Computed values

At the PBEsol+DMFT level, Ta3Zr2Fe2 [C2/m] (-2.4% biaxial strain in the (001) plane) shows a largest lasting moment of a d shell in the paramagnet of 0.148 μB, a largest instantaneous moment of a d shell of 1.706 μB and a mass enhancement of the quasiparticles of 1.103. At the PBEsol+DMFT level, CoIr4Fe3 [I4/mmm, #139] shows a largest lasting moment of a d shell in the paramagnet of 1.382 μB, a largest instantaneous moment of a d shell of 2.193 μB and a mass enhancement of the quasiparticles of 2.039. According to PBEsol+DMFT, PdNi4Ag [F-43m, #216] has a largest lasting moment of a d shell in the paramagnet of 0.529 μB, a largest instantaneous moment of a d shell of 1.025 μB and a mass enhancement of the quasiparticles of 3.501. At the PBEsol+DMFT level, Hf2CrMn3 [R-3m, #166] (+2.4% biaxial strain in the (10-10) plane, other dimensions held) shows a largest lasting moment of a d shell in the paramagnet of 0.892 μB, a largest instantaneous moment of a d shell of 2.245 μB and a mass enhancement of the quasiparticles of 1.834. At the PBEsol+DMFT level, MnTe2 [Pnnm, #58] shows a largest lasting moment of a d shell in the paramagnet of 1.303 μB, a largest instantaneous moment of a d shell of 2.204 μB and a mass enhancement of the quasiparticles of 3.248. At the PBEsol+DMFT level, Co2IrPd [P2_1/m, #11] shows a largest lasting moment of a d shell in the paramagnet of 1.121 μB, a largest instantaneous moment of a d shell of 1.728 μB and a mass enhancement of the quasiparticles of 2.422. At the PBEsol+DMFT level, Ta6FeC3S6 [C2/m, #12] (remark: doubtful: the result may owe much to the strain of another method's geometry) shows a largest lasting moment of a d shell in the paramagnet of 0.394 μB and a largest instantaneous moment of a d shell of 1.548 μB. At the PBEsol+DMFT level, Li2ScMnSe4 [P2/m, #10] shows a largest lasting moment of a d shell in the paramagnet of 4.020 μB and a largest instantaneous moment of a d shell of 4.133 μB. According to PBEsol+DMFT, Hf4VMoN4 [Cm, #8] has a largest lasting moment of a d shell in the paramagnet of 0.339 μB, a largest instantaneous moment of a d shell of 1.790 μB and a mass enhancement of the quasiparticles of 1.210. According to PBEsol+DMFT, HfZrVSe6 [R3, #146] (on the lattice of HfZrVS6) has a largest lasting moment of a d shell in the paramagnet of 1.193 μB, a largest instantaneous moment of a d shell of 2.069 μB and a mass enhancement of the quasiparticles of 1.958. According to PBEsol+DMFT, CrMn2Pt [Fm-3m] (on the lattice of CrMn2Co) has a largest lasting moment of a d shell in the paramagnet of 3.128 μB and a largest instantaneous moment of a d shell of 3.399 μB. According to PBEsol+DMFT, Fe4Ni2AlGa [P-4m2, #115] has a largest lasting moment of a d shell in the paramagnet of 2.408 μB and a largest instantaneous moment of a d shell of 2.667 μB.